r²SCAN predicts that decohesion at a (10-10) layer of scandium atoms substituting for gallium in GaN (gallium nitride) (P63mc, no. 186) (WZ phase, Sc coverage of the plane 1.51 nm⁻² = 1 per 4 primitive surface cells, cell charge q = 0, interlayer distance at the cut 1.84 Å, both surfaces Ga–N terminated) (remark: on a k-mesh that may miss the band edges) has a calculated bandgap at a rigid opening displacement of 0.25 Å of 2.20 eV, a calculated bandgap at a rigid opening displacement of 0.45 Å of 2.00 eV, a calculated bandgap at a rigid opening displacement of 0.65 Å of 1.78 eV, a calculated bandgap at a rigid opening displacement of 0.9 Å of 1.51 eV, a calculated bandgap at a rigid opening displacement of 1.4 Å of 1.09 eV and a calculated bandgap at a rigid opening displacement of 2.2 Å of 0.78 eV. GGA-PBEsol gives the band of the bend of GeH bonded to three Ge (2 modes per cell) beside the reacting site before the step PH3(g) → PH2* + H* (at two bonded surface atoms (bare Ge and bare Ge)) on otherwise H-saturated Ge(110) surface (computational cell 1.4 nm² in area) an intensity-weighted harmonic frequency ΣI_iω_i/ΣI_i of 546 cm⁻¹.